PET-OMat-S (machine-learned potential) run on CsCl-type SrCd finished: formation energy per atom = -0.34 eV atom⁻¹
PBEsol run on Sc2BC2 in I4/mmm, tetragonal finished: formation energy per atom = -0.62 eV atom⁻¹
LDA run on W3Ni in Pm-3m, cubic finished: formation energy per atom = 0.15 eV atom⁻¹
PBEsol run on Ag3Rh in P-6m2, hexagonal finished: formation energy per atom = 0.14 eV atom⁻¹